Within rev-vdW-DF2, the reaction Al(C2H5)* → Al* + C2H5* on Al-terminated γ-TiAl(110) (remark: this method missed its lab check) is found to have an activation energy from the adsorbed reactant of 1.17 eV.

Within rev-vdW-DF2, RhH(PF<sub>3</sub>)<sub>3</sub>* → Rh(PF<sub>3</sub>)<sub>3</sub>* + H* on Rh(111) (remark: this method missed its lab check) is found to have an activation energy from the adsorbed reactant of 0.00 eV.

the reaction Ti(CH3CH(CH3)O)3* → Ti(CH3CH(CH3)O)2* + CH3CH(CH3)O* on N/Ti-terminated TiN(100) was studied in optB88-vdW//rev-vdW-DF2 (remark: the same calculation in rev-vdW-DF2 missed its lab check), where its activation energy from the adsorbed reactant equals 1.32 eV.

Al(C<sub>2</sub>H<sub>5</sub>)I(a) → AlI(a) + C<sub>2</sub>H<sub>5</sub>(a) at the Al-terminated Al<sub>3</sub>Ti(110) surface was studied in r2SCAN+rVV10//rev-vdW-DF2 (remark: the same calculation in rev-vdW-DF2 missed its lab check; the top lies below the separated reactants or products), where its activation energy from the adsorbed reactant equals 0.44 eV.